Calculated properties

(CH3)3CNH2_ad on the molybdenum (110) facet already bearing Cp ligands at a surface density of 2.3 nm⁻², periodic surface cell of 1.75 square nanometres
functional: rev-vdW-DF2
remark: this method missed its lab check on clean surfaces; the clean surface's cell may differ in width
coverage-induced change in adsorption energy from the clean surface (positive if weaker): 0.29 eV